Simulation summary

With r2SCAN meta-GGA, we obtain for LaFeSb$_2$ [No. 129] a formation enthalpy of -0.69 eV/atom.